DFT results

We ran LDA on V2TaTiC4 in P2/c and found that its density of states N(E) averaged over approximately EF ± 0.4 eV is 0.430 states/eV per atom. We ran r2SCAN on NiPtGe2 in P21/c (uniaxial [001] strain of -3.6%) and found that its density of states N(E) averaged over approximately EF ± 0.4 eV is 0.316 states/eV per atom and its uniaxial normal stress (compression negative) is -5.853 GPa. We ran r2SCAN on W3Ta2Ge5Si5 in Cm (uniaxial [010] strain of -2.4%) and found that its density of states N(E) averaged over approximately EF ± 0.4 eV is 0.234 states/eV per atom. We ran PBEsol on Co8Mo3Ti in P-4m2 (same cell size and shape as TiNb3Co8) and found that its density of states N(E) averaged over approximately EF ± 0.4 eV is 1.629 states/eV per atom, its DOS spin polarization near EF is -13.71 % and its maximum local spin moment is 0.633 μB. We ran LAK on Al3N2P in P3m1 (same cell size and shape as Ga3N2P) and found that its density of states N(E) averaged over approximately EF ± 0.4 eV is 0.030 states/eV per atom. When W3NbSSe7 in P3m1 (uniaxial [1-100] strain of -1%) is calculated with PBE+D3(BJ), the density of states N(E) averaged over approximately EF ± 0.4 eV is 0.221 states/eV per atom, the E_strain is 1.173 meV/atom and the uniaxial normal stress (compression negative) is -1.801 GPa. When Sb3B5N8 in P3m1 (on the lattice of Al3B5N8) is calculated with PBE+D3(BJ), the density of states N(E) averaged over approximately EF ± 0.4 eV is 0.118 states/eV per atom. When Sn6C5Ge in P3m1 (pressure: 2 GPa) is calculated with PBEsol, the density of states N(E) averaged over approximately EF ± 0.4 eV is 0.161 states/eV per atom. When Mo3WN4 in P63mc (+1% isotropic strain within the (0001) plane) is calculated with WC, the density of states N(E) averaged over approximately EF ± 0.4 eV is 0.388 states/eV per atom. We ran optB88-vdW on Sn4Pb4C5Ge3 in P3m1 and found that its density of states N(E) averaged over approximately EF ± 0.4 eV is 0.313 states/eV per atom. We ran PBE on ZnNi2Zr2Ge in Amm2 (uniaxial [010] strain of -2%) and found that its density of states N(E) averaged over approximately EF ± 0.4 eV is 0.980 states/eV per atom, its DOS spin polarization near EF is 7.73 %, its maximum local spin moment is 0.304 μB, its E_strain is 3.656 meV/atom and its uniaxial normal stress (compression negative) is -3.788 GPa. We ran PBE on Au2CuSn3 in C2/m (+2% uniaxial strain along [010], other dimensions held) and found that its density of states N(E) averaged over approximately EF ± 0.4 eV is 0.377 states/eV per atom and its uniaxial normal stress (compression negative) is 1.775 GPa.